Simulation summary

Q: What does SevenNet-0 (machine-learned potential) give for Co7IrGe8 (R3)?
A: The polycrystalline transverse sound velocity is 1.825 km/s and the Debye characteristic temperature from elastic data is 261.8 K.

Q: What does PET-OMAD-S (machine-learned potential) give for tetragonal Br1 Ca3 Cl2 P1 (P4/mmm, tetragonal)?
A: The polycrystalline transverse sound velocity is 3.265 km/s and the Debye characteristic temperature from elastic data is 362.4 K.

Task: estimate the PET-OMat-S (machine-learned potential) result for RePtFe2 (C2/m) (remark: not the ground state).
Answer: polycrystalline transverse sound velocity 2.647 km/s and Debye characteristic temperature from elastic data 372.6 K

Q: What does PET-MAD-S 1.6 (machine-learned potential) give for orthorhombic Nb-Sn-Pb compound Nb₂Sn₃Pb (Fdd2, orthorhombic)?
A: The polycrystalline transverse sound velocity is 2.317 km/s and the Debye characteristic temperature from elastic data is 270.4 K.

Q: What does DFT-PBEsol give for Ba2CaS3 (Immm)?
A: The polycrystalline transverse sound velocity is 2.679 km/s and the Debye characteristic temperature from elastic data is 289.6 K.

Task: estimate the DFT-PBEsol result for tetragonal Br1 Cl3 H4 Yb4 (I4mm, tetragonal) (remark: doubtful: it relaxed to a cell whose proportions differ from the given one's by over 8%).
Answer: polycrystalline transverse sound velocity 1.841 km/s and Debye characteristic temperature from elastic data 240.6 K

Q: What does SevenNet-l3i5 (machine-learned potential) give for hexagonal niobium molybdenum carbide NbMo₂C₃ (P6̄2c, hexagonal)?
A: The polycrystalline transverse sound velocity is 4.324 km/s and the Debye characteristic temperature from elastic data is 648.2 K.

Q: What does PET-MAD-S 1.6 (machine-learned potential) give for tetragonal cadmium tin lead phosphide Cd₂SnPbP₄ (I4̄, tetragonal)?
A: The polycrystalline transverse sound velocity is 2.162 km/s and the Debye characteristic temperature from elastic data is 242.5 K.

Q: What does DFT (r2SCAN) give for monoclinic Ba3 Bi1 Cl3 Sb2 Sr3 (Cm, monoclinic)?
A: The polycrystalline transverse sound velocity is 1.450 km/s and the Debye characteristic temperature from elastic data is 143.6 K.

Task: estimate the PET-OMat-S (machine-learned potential) result for monoclinic Zr-Ti-Cd-Au compound Zr₃Ti₅Cd₄Au₄ (Pm, monoclinic).
Answer: polycrystalline transverse sound velocity 2.029 km/s and Debye characteristic temperature from elastic data 252.6 K

Task: estimate the MACE-MPA-0 (machine-learned potential) result for SrCaPt2SiGe5 (Amm2).
Answer: polycrystalline transverse sound velocity 1.918 km/s and Debye characteristic temperature from elastic data 234.8 K

Q: What does DFT (r2SCAN) give for Li2ZnSiSeSTe2 (P1)?
A: The polycrystalline transverse sound velocity is 2.102 km/s and the Debye characteristic temperature from elastic data is 240.8 K.

Task: estimate the PET-MAD-S 1.6 (machine-learned potential) result for orthorhombic yttrium ruthenium iridium selenide Y₈RuIrSe₆ (Immm, orthorhombic).
Answer: polycrystalline transverse sound velocity 2.261 km/s and Debye characteristic temperature from elastic data 257.8 K

Q: What does PET-MAD-S 1.6 (machine-learned potential) give for orthorhombic Be1 S2 Te2 Zn3 (Cmm2, orthorhombic)?
A: The polycrystalline transverse sound velocity is 2.587 km/s and the Debye characteristic temperature from elastic data is 304.4 K.

Task: estimate the MACE-MPA-0+D3(BJ) (machine-learned potential) result for triclinic Mg2 O3 S2 Zn3 (P1, triclinic).
Answer: polycrystalline transverse sound velocity 2.600 km/s and Debye characteristic temperature from elastic data 355.2 K

Task: estimate the MACE-MPA-0 (machine-learned potential) result for tetragonal Hf-Pd-Ag-Au compound Hf₄Pd₂Ag₃Au₃ (I4mm, tetragonal).
Answer: polycrystalline transverse sound velocity 1.587 km/s and Debye characteristic temperature from elastic data 202.8 K

Q: What does PET-MAD-S 1.6 (machine-learned potential) give for monoclinic Al4 S3 Se2 Te1 (Cm, monoclinic)?
A: The polycrystalline transverse sound velocity is 2.473 km/s and the Debye characteristic temperature from elastic data is 272.7 K.

Q: What does PET-OMat-S (machine-learned potential) give for FeCo4NiPd2 (Cm)?
A: The polycrystalline transverse sound velocity is 2.890 km/s and the Debye characteristic temperature from elastic data is 416.6 K.

Q: What does MACE-MPA-0 (machine-learned potential) give for KYSiSe2S2 (P21)?
A: The polycrystalline transverse sound velocity is 1.919 km/s and the Debye characteristic temperature from elastic data is 210.9 K.

Q: What does DFT (r2SCAN) give for monoclinic magnesium beryllium zinc telluride MgBeZn₂Te₄ (Pm, monoclinic)?
A: The polycrystalline transverse sound velocity is 2.191 km/s and the Debye characteristic temperature from elastic data is 239.2 K.

Q: What does EAM (force field) give for FePd4Ni7 (P2/m)?
A: The polycrystalline transverse sound velocity is 2.216 km/s and the Debye characteristic temperature from elastic data is 319.9 K.

Q: What does PET-MAD-S 1.6 (machine-learned potential) give for Nb3VRh4In2 (Amm2)?
A: The polycrystalline transverse sound velocity is 2.074 km/s and the Debye characteristic temperature from elastic data is 274.6 K.

Task: estimate the MACE-MPA-0 (machine-learned potential) result for monoclinic O1 S2 Sc6 Zr3 (C2/m, monoclinic).
Answer: polycrystalline transverse sound velocity 2.624 km/s and Debye characteristic temperature from elastic data 321.5 K

Task: estimate the DFT (r2SCAN) result for orthorhombic Mg3 Se1 Te2 (Immm, orthorhombic).
Answer: polycrystalline transverse sound velocity 2.814 km/s and Debye characteristic temperature from elastic data 319.9 K

Q: What does DFT-PBEsol give for Mn5Te6 (R-3)?
A: The polycrystalline transverse sound velocity is 2.090 km/s and the Debye characteristic temperature from elastic data is 247.2 K.

Q: What does DFT (r2SCAN) give for orthorhombic Cd2 K2 Rb2 Si1 Sn1 (Amm2, orthorhombic)?
A: The polycrystalline transverse sound velocity is 1.509 km/s and the Debye characteristic temperature from elastic data is 149.7 K.

Q: What does DFT-PBEsol give for orthorhombic mercury zinc sulfide Hg₂Zn₃S₅ (Imm2, orthorhombic)?
A: The polycrystalline transverse sound velocity is 2.075 km/s and the Debye characteristic temperature from elastic data is 249.7 K.

Q: What does SevenNet-0 (machine-learned potential) give for hexagonal Mn-Cr-Ir compound MnCrIr₆ (P6̄m2, hexagonal)?
A: The polycrystalline transverse sound velocity is 1.961 km/s and the Debye characteristic temperature from elastic data is 274.8 K.

Q: What does DFT-PBEsol give for orthorhombic mercury magnesium telluride HgMg₃Te₄ (Pmm2, orthorhombic)?
A: The polycrystalline transverse sound velocity is 1.580 km/s and the Debye characteristic temperature from elastic data is 164.0 K.

Q: What does MACE-MPA-0 (machine-learned potential) give for TiAlPt10P2 (I4/mmm)?
A: The polycrystalline transverse sound velocity is 2.007 km/s and the Debye characteristic temperature from elastic data is 271.3 K.

Task: estimate the DFT (r2SCAN) result for cubic barium radium telluride Ba₃RaTe₄ (Pm3̄m, cubic).
Answer: polycrystalline transverse sound velocity 1.817 km/s and Debye characteristic temperature from elastic data 168.9 K

Task: estimate the DFT-PBEsol result for rhombohedral S7 Se1 Zr4 (R3m, rhombohedral).
Answer: polycrystalline transverse sound velocity 2.630 km/s and Debye characteristic temperature from elastic data 305.2 K